r²SCAN+U run on Y2V2O7 in P-1 finished: stiffness coefficient c45 = -11.4 GPa, stiffness coefficient c46 = -0.5 GPa, stiffness coefficient c56 = -1.8 GPa